First-principles data

B interstitial solute at the Sigma 5 (210) symmetric tilt grain boundary with tilt axis [001] in CsCl-type NiAl, solute at its minimum-energy site, area per solute 0.73 nm² | r²SCAN | closest B-Ni separation at the solute atom 2.06 Å | closest B-Al separation at the solute atom 2.16 Å | net Bader charge of the B solute -1.32 e | volume of the Voronoi polyhedron around the B solute 8.0 Å^3